DFT results

Be2Zn3O5 (Imm2); PBEsol; unit-cell parameter a 2.960 Å; lattice parameter b 15.48 Å; unit-cell parameter c 4.170 Å; ρ_calc 5.112 g/cm^3; average nearest-neighbour interatomic distance 1.761 Å; average bond length from Zn to its 4 closest atoms 1.956 Å
ThGeO4 (I4_1/amd); r²SCAN; unit-cell parameter a 7.259 Å; unit-cell parameter c 6.555 Å; vs measured: a = 7.231 Å (zircon (β), thermally prepared)